Computed values

Compound & System & Functional & Remark & Result \\
\hline
interstitial H near the interface of HfO2 on Si(001) & 0.1 Å into the amorphous HfO2 from interface 2, the lower (001) face of Si against HfO2, bonded to 1 O at charge +1, bonded to 1 H at charge -1, Fermi level at the VBM of Si, against H2 molecules & DFT (r2SCAN) & one site in one model; its rebonding leaves an atom further out short of a bond; not checked against measurements & E_f (q = 0) 0.69 eV \\
perovskite-type SrTiO3 in which sodium replaces 4 of the strontium atoms and tantalum replaces 4 of the titanium atoms in 8 formula units & one special quasirandom structure, stress-free, space group P1 & r2SCAN+rVV10 & not checked against measurements & effective coordination number (ECoN) of Na 8.6; maximum deviation of sodium from its ideal crystallographic position 0.39 angstrom; mean titanium–ligand distance 1.941 angstrom; shortest Ti–X bond (X = any bonded atom) 1.796 angstrom; effective coordination number (ECoN) of Ti 5.5; maximum deviation of titanium from its ideal crystallographic position 0.20 angstrom \\
amorphous In-Ga-Zn oxide (In:Ga:Zn = 2:1:2) & H atom (neighbours Ga at 1.61 Å (which has 3 O), Zn at 1.86 Å (3 O); nearest O at 2.65 and 2.72 Å) at an O vacancy holding one H (charge 0; as H on metal; the missing O was bonded to 2 Ga and 1 Zn; nearest metals Ga at 1.7 Å, Zn at 1.9 Å, Ga at 2.3 Å, Zn at 3.0 Å and In at 3.4 Å) & HSE06 on r2SCAN geometries & a learned potential made the glass; it may ionize in a larger cell; this form is never the stable one in HSE06 & s-orbital spin population in the atom's PAW sphere 0.018 electrons \\
pristine cobalt (0001) substrate & F atom (in CF; bonded to C) of reacted CF2 (split into CF (on Co) and F (on Co)), coverage = 1.19/nm2 & r2SCAN on r2SCAN+rVV10 geometries & other products may be lower & ground-state q_Bader(F) -0.64 e; QTAIM charge of F in the presence of the core hole, including the hole's charge 0.01 e; ΔN_Bader of the adsorbate (core-hole state minus ground state, overestimates charge transfer) 0.86 \\
one Sb adatom at the A step of Au(111), the step with a square microfacet & - & DFT (PBEsol) & - & adsorption energy difference between the foot of the step and the terrace (step minus terrace, negative if the step is favored) -0.845 eV \\
amorphous indium gallium zinc oxide with an atomic ratio of In:Ga:Zn = 2:1:3 & O atom (bonded to 3 In and 1 Ga; 3.55 Å from the defect) at interstitial H (charge +1; as a hydroxyl; nearest metals In at 2.5 Å, Zn at 2.6 Å, In at 2.6 Å, Zn at 2.7 Å and Zn at 2.8 Å) & LAK on r2SCAN geometries & such values missed their lab check; a learned potential made the glass & ¹⁷O NMR quadrupolar coupling parameter C_Q 2.57 MHz \\
gaseous TeI4 & name: tellurium tetraiodide & G0W0@ωB97X-D3(BJ)//ωB97X-D3(BJ) & not checked against measurements & ionisation energy of occupied level 8, counted from the highest, degenerate levels grouped 13.0 eV; ionisation energy of occupied level 9, counted from the highest, degenerate levels grouped 13.6 eV; ionisation energy of occupied level 10, counted from the highest, degenerate levels grouped 19.2 eV; ionisation energy of occupied level 11, counted from the highest, degenerate levels grouped 20.6 eV; ionisation energy of occupied level 12, counted from the highest, degenerate levels grouped 20.8 eV; ionisation energy of occupied level 13, counted from the highest, degenerate levels grouped 22.1 eV \\
elementary step Rh(CH2CHCH2)(CO)2* → Rh(CH2CHCH)(CO)2* + H* on CO-covered Rh(211) with 7.5 preadsorbed CO per nm² & supercell area of 1.07 nm² & harmonic transition-state theory on RPBE//rev-vdW-DF2 & the layer rearranges into a higher form than its reference, and a lower one may exist; the barrier may be too high, as the path starts above the reactants' lowest state; may be too fast, as any rise to the separated fragments isn't counted; the reactant is unbound in this method, so this means little & decadic logarithm of the forward rate coefficient in s⁻¹ at 200 °C 4.0; decadic logarithm of the forward rate coefficient in s⁻¹ at 300 °C 5.5; decadic logarithm of the forward rate coefficient in s⁻¹ at 400 °C 6.6 \\